DFT results

Q: What does LDA give for Ge substituting for Al in InGaAlAs3 (space group Pmm2) (1 in 4) (remark: doubtful)?
A: The substitution energy is 1.5 eV.

Q: What does RPBE give for Cu at a substitutional site in W (substituted fraction x = 1/32) (remark: doubtful: it includes the strain energy of another functional's geometry)?
A: The substitution energy is 1.5 eV.

Task: estimate the PBEsol result for Rb at the K position in KCl (potassium chloride) (substituted fraction x = 1/16).
Answer: substitution energy 0.1 eV

Q: What does PBEsol give for Ni at the Co position (site 2 of 2) in intermetallic MgCo2 (space group P63/mmc) (substituted fraction x = 1/24)?
A: The substitution energy is -0.2 eV.

Q: What does PET-OMat-S (machine-learned potential) give for Nb at the W position in WMoS3Se (space group P3m1) (substituted fraction x = 1/4) (remark: doubtful: it includes the strain energy of another functional's geometry)?
A: The substitution energy is -0.9 eV.

Q: What does revPBE give for Sc at the Hf position in 1T-HfS2 (+3% (0001) epitaxial strain, dopant fraction 1/9) (remark: doubtful: it includes the strain energy of another functional's geometry)?
A: The substitution energy is 0.6 eV.

Q: What does AM05 give for Zn at the Al position (site 1 of 2) in Al4C3 (aluminum carbide) (space group C2/m) (+1.2% (11-20) epitaxial strain, dopant fraction 1/16) (remark: doubtful: it includes the strain energy of another functional's geometry)?
A: The substitution energy is 2.5 eV.

Q: What does PBEsol give for P at the Si position (next to 1 Ge and 3 Si) in GeSi3 (space group Cmcm) (substituted fraction x = 1/24)?
A: The substitution energy is 0.2 eV.

Q: What does PBEsol give for Sn at the Si position in α-cristobalite SiO2 (substituted fraction x = 1/8)?
A: The substitution energy is 4.8 eV.

Q: What does PBEsol give for Cd substituting for Cu in YCu (space group Pm-3m) (1 in 16)?
A: The substitution energy is 0.0 eV.

Task: estimate the SevenNet-l3i5+D3(BJ) (machine-learned potential) result for Sb at the Sn position (site 2 of 2) in Sn3GeO8 (space group Immm) (substituted fraction x = 1/6).
Answer: substitution energy 1.3 eV

Task: estimate the PBE result for Zr at the Ti position in TiTaC2 (titanium tantalum carbide) (space group R-3m) (substituted fraction x = 1/7) (remark: doubtful: it includes the strain energy of another functional's geometry).
Answer: substitution energy 0.3 eV